## Hf2Sb3Te [Pnnm, No. 58], (210) face
r2SCAN+rVV10 results
surface energy: 0.82 J/m²